Calculated properties

With DFT-r2SCAN, we obtain for Ti substituting for Rh at the Σ3 (112)[1-10] symmetric tilt grain boundary in CsCl-type RhAl (substituting on the most open Rh site, one solute atom per 0.87 nm²) (remark: not checked against measurements) a solute binding energy relative to a substitutional site in bulk RhAl, negative if bound of -0.67 eV.